Calculated properties

Q: What does r2SCAN+rVV10 and PBEsol+U give for Mn1 S4 Sn1 [P2/m]?
A: The static dielectric constant is 21.